Computed values

compound, symmetry, system, theory, remark, shortest C–C bond in the dislocation core [Å], maximum C–C bond length at the dislocation core [Å]
C, Fd-3m, "90° Shockley partial, Burgers vector 1/6⟨112⟩, line along ⟨110⟩, glide plane (111), core structure: glide set, with the single-period reconstruction, dipole array with cores 12 Å apart", r2SCAN, not checked against measurements, 1.47, 1.67